Calculated properties

melt-quenched amorphous Sn₀.₄₁Zn₀.₃₉Ga₀.₂Ox was studied in DFT-r2SCAN (remark: a learned potential made the glass), where its static relative permittivity ε_r equals 13.796.

amorphous Ti84Zr16 oxide was studied in DFT-r2SCAN (remark: a learned potential made the glass), where its static relative permittivity ε_r equals 31.120.

melt-quenched amorphous Hf₀.₅₁Mg₀.₃₈Si₀.₁₁Ox was studied in DFT-r2SCAN (remark: a learned potential made the glass), where its static relative permittivity ε_r equals 13.850.

melt-quenched amorphous hafnium aluminum zirconium oxynitride (Hf₀.₆₈Al₀.₂Zr₀.₁₂O₁.₂N₀.₄₆₇) was studied in DFT-r2SCAN (remark: a learned potential made the glass), where its static relative permittivity ε_r equals 21.249.

amorphous In95Zn5 oxide was studied in DFT-r2SCAN (remark: a learned potential made the glass), where its static relative permittivity ε_r equals 15.827.

Within DFT-r2SCAN, amorphous Ge27As18Se55 (remark: a learned potential made the glass) is found to have a static relative permittivity ε_r of 10.367.

Within DFT-r2SCAN, melt-quenched amorphous silicon aluminum yttrium oxynitride (Si₀.₅₂Al₀.₃₅Y₀.₁₃O₁.₃₉₂N₀.₂₄₆) (remark: a learned potential made the glass) is found to have a static relative permittivity ε_r of 8.000.

Within DFT-r2SCAN, melt-quenched amorphous Ge–As–Te–Se (22 at.% Ge, 14 at.% As, 11 at.% Te and 53 at.% Se) (remark: a learned potential made the glass) is found to have a static relative permittivity ε_r of 10.179.

Within DFT-r2SCAN, melt-quenched amorphous Hf₀.₇Zr₀.₂Al₀.₁Ox (remark: a learned potential made the glass) is found to have a static relative permittivity ε_r of 19.298.

Within DFT-r2SCAN, melt-quenched amorphous Si₀.₆Zn₀.₄Ox (remark: a learned potential made the glass) is found to have a static relative permittivity ε_r of 6.326.

Within DFT-r2SCAN, melt-quenched amorphous Ge–Sb–Te–S (23 at.% Ge, 20 at.% Sb, 19 at.% Te and 38 at.% S) (remark: a learned potential made the glass) is found to have a static relative permittivity ε_r of 21.390.

melt-quenched amorphous In–Te–Se (17 at.% In, 75 at.% Te and 8 at.% Se) was studied in r2SCAN+rVV10 (remark: a learned potential made the glass), where its total static dielectric constant equals 39.1.

melt-quenched amorphous In₀.₃₇Zn₀.₃₇Mg₀.₂₆Ox was studied in DFT-r2SCAN (remark: a learned potential made the glass), where its static relative permittivity ε_r equals 12.861.

melt-quenched amorphous tin zinc indium oxide (Sn₀.₄₈Zn₀.₃₄In₀.₁₈O₁.₅₇) was studied in DFT-r2SCAN (remark: a learned potential made the glass), where its static relative permittivity ε_r equals 14.331.

melt-quenched amorphous TaLaHfOx (Ta:La:Hf = 87:7:6) was studied in DFT-r2SCAN (remark: a learned potential made the glass), where its static relative permittivity ε_r equals 19.697.

melt-quenched amorphous SiNH (atomic ratio Si:N:H = 68:9:23, 2.137 g/cm3) was studied in DFT-r2SCAN (remark: a learned potential made the glass), where its static relative permittivity ε_r equals 12.803.

Within DFT-r2SCAN, amorphous Hf71Al29 oxynitride with 49% N (remark: a learned potential made the glass) is found to have a static relative permittivity ε_r of 20.026.

Within DFT-r2SCAN, melt-quenched amorphous As–Se (48 at.% As and 52 at.% Se) (remark: a learned potential made the glass) is found to have a static relative permittivity ε_r of 11.878.

Within DFT-r2SCAN, melt-quenched amorphous Si₀.₇₄Zn₀.₂₆Ox (remark: a learned potential made the glass) is found to have a static relative permittivity ε_r of 5.166.

Within DFT-r2SCAN, amorphous Si15Ge12Se73 (remark: a learned potential made the glass) is found to have a static relative permittivity ε_r of 6.869.

melt-quenched amorphous Ge–As–Sb–Te (14 at.% Ge, 6 at.% As, 10 at.% Sb and 70 at.% Te) was studied in DFT-r2SCAN (remark: a learned potential made the glass), where its static relative permittivity ε_r equals 30.765.

Within DFT-r2SCAN, melt-quenched amorphous silicon zirconium oxynitride (Si₀.₇₅Zr₀.₂₅O₀.₆₈₇N₀.₈₇₅) (remark: a learned potential made the glass) is found to have a static relative permittivity ε_r of 9.956.

Within r2SCAN+rVV10, melt-quenched amorphous Ge–As–Te–Se (15 at.% Ge, 10 at.% As, 46 at.% Te and 29 at.% Se) (remark: a learned potential made the glass) is found to have a total static dielectric constant of 18.8.

Within DFT-r2SCAN, amorphous Al60Ca40 oxide (remark: a learned potential made the glass) is found to have a static relative permittivity ε_r of 9.649.